DFT results

Crystal, Space group, System, Functional, Remark, Result
Ni2In2SnSb, P-4m2, on the lattice of Au2In2SnSb, rVV10, -, DOS within ~0.2 eV of EF 0.647 states/eV per atom
Zr2AgSi, No. 123, on the lattice of Zr2AgAl, DFT (LDA), -, DOS within ~0.2 eV of EF 0.725 states/eV per atom; average Fermi velocity 3.930 10⁵ m/s
SrZn2GaSi, No. 107, +1.6% uniaxial strain along [100], optB86b-vdW, -, DOS within ~0.2 eV of EF 0.258 states/eV per atom
Hf6TeSe3, Amm2, -, r2SCAN+rVV10, -, DOS within ~0.2 eV of EF 0.281 states/eV per atom
VNi5, No. 12, +1.5% uniaxial strain along [001], OFR2, -, DOS within ~0.2 eV of EF 1.036 states/eV per atom
NbMoPt4, Pmmm, -, HISS, -, DOS within ~0.2 eV of EF 0.380 states/eV per atom
BaSrPdAg, No. 38, +2% biaxial strain in the (001) plane, r2SCAN+SOC, -, "DOS within ~0.2 eV of EF 0.513 states/eV per atom; average Fermi velocity 4.848 10⁵ m/s; strain energy per atom 3.785 meV/atom; average in-plane normal stress (+ tensile, − compressive) 0.946 GPa"
PtCd5, No. 65, on the lattice of PtAu5, hybrid DFT (HSE06), -, DOS within ~0.2 eV of EF 0.213 states/eV per atom
Ru2AlSi, No. 225, -, DFT (r2SCAN), -, DOS within ~0.2 eV of EF 0.390 states/eV per atom; average Fermi velocity 6.679 10⁵ m/s
ZrRu4Si3, P4/mmm, on the lattice of ZrRu4Al3, r2SCAN+rVV10, -, DOS within ~0.2 eV of EF 0.179 states/eV per atom
ZrSn2Se6, No. 148, on the lattice of TiSn2Se6, DFT (LDA), -, DOS within ~0.2 eV of EF 0.352 states/eV per atom
WCuAl, No. 69, -, HSEsol, -, DOS within ~0.2 eV of EF 0.287 states/eV per atom
CaYRh2, No. 225, -, r2SCAN+SOC, -, DOS within ~0.2 eV of EF 0.351 states/eV per atom; average Fermi velocity 8.125 10⁵ m/s
TiCoPdGa, No. 119, at 4 GPa, DFT (PBEsol), -, DOS within ~0.2 eV of EF 0.440 states/eV per atom; average Fermi velocity 1.976 10⁵ m/s
Ag2CuAsTe4, I-4, +2% biaxial strain in the (110) plane, DFT (LDA), -, "DOS within ~0.2 eV of EF 0.412 states/eV per atom; strain energy per atom 5.504 meV/atom; average in-plane normal stress (+ tensile, − compressive) 1.390 GPa"
MgCuIn, I4mm, -, rMS-RPBEl, -, DOS within ~0.2 eV of EF 0.279 states/eV per atom
Ti6NiAs2, No. 189, -, DFT (r2SCAN), -, DOS within ~0.2 eV of EF 0.750 states/eV per atom
CdCuOS, No. 129, -, TM, -, DOS within ~0.2 eV of EF 0.252 states/eV per atom
ZrW2N3, No. 8, -, DFT (r2SCAN), -, DOS within ~0.2 eV of EF 0.312 states/eV per atom; unscreened plasma energy averaged over polarisation directions 3.849 eV; direction-averaged ρλ 16.25 10⁻¹⁶ Ω m²
AgAuSe2, C2/m, -, hybrid DFT (HSE06), -, DOS within ~0.2 eV of EF 0.059 states/eV per atom
CaAgI5Br, No. 1, on the lattice of SrAgI5Br, DFT (PBEsol), "doubtful: the average over energy may be far from the value at the Fermi level itself, and can even change the other way", DOS within ~0.2 eV of EF 0.594 states/eV per atom
ScTe, No. 194, +1.6% biaxial strain in the (0001) plane, r2SCAN+SOC, -, "DOS within ~0.2 eV of EF 0.605 states/eV per atom; strain energy per atom 3.475 meV/atom; average in-plane normal stress (+ tensile, − compressive) 1.374 GPa"
fluorite-type PtAl2, -, +3.38% shear strain between [001] and [110], mBEEF, -, DOS within ~0.2 eV of EF 0.377 states/eV per atom; average Fermi velocity 10.24 10⁵ m/s; strain energy per atom 3.388 meV/atom; shearing stress (τ) 1.803 GPa
Ta2Nb3VC3, P3m1, -, DFT (LDA), -, DOS within ~0.2 eV of EF 0.412 states/eV per atom
TiNi5, No. 65, -2% uniaxial strain along [001], DFT (LDA), -, DOS within ~0.2 eV of EF 0.987 states/eV per atom; strain energy per atom 2.259 meV/atom; uniaxial normal stress (compression negative) -3.347 GPa
TaMoZnPt, No. 47, -, hybrid DFT (HSE06), -, DOS within ~0.2 eV of EF 0.564 states/eV per atom; average Fermi velocity 4.670 10⁵ m/s
TaPt2, No. 71, at 6 GPa, r2SCAN-L, -, DOS within ~0.2 eV of EF 0.533 states/eV per atom; average Fermi velocity 5.967 10⁵ m/s
Ni2AgAl3, No. 123, -, vdW-DF2, -, DOS within ~0.2 eV of EF 0.307 states/eV per atom; unscreened plasma energy averaged over polarisation directions 7.135 eV; unscreened plasma energy in the basal plane 7.124 eV; c-axis Drude plasma frequency 7.157 eV; direction-averaged ρλ 8.958 10⁻¹⁶ Ω m²; in-plane ρ0 × λ (⊥ c) 8.818 10⁻¹⁶ Ω m²
TiNiAl2, Cmcm, -, hybrid DFT (HSE06), "doubtful: the average over energy may be far from the value at the Fermi level itself, and can even change the other way", DOS within ~0.2 eV of EF 0.347 states/eV per atom
HfPt2Te6, No. 148, -, optB86b-vdW, -, DOS within ~0.2 eV of EF 0.369 states/eV per atom
Co2Sn3Pb, No. 42, at 8 GPa, hybrid DFT (HSE06), -, DOS within ~0.2 eV of EF 0.309 states/eV per atom
Zr2AgCu, No. 99, on the lattice of Ti2AgCu, rVV10, -, DOS within ~0.2 eV of EF 0.520 states/eV per atom; average Fermi velocity 5.256 10⁵ m/s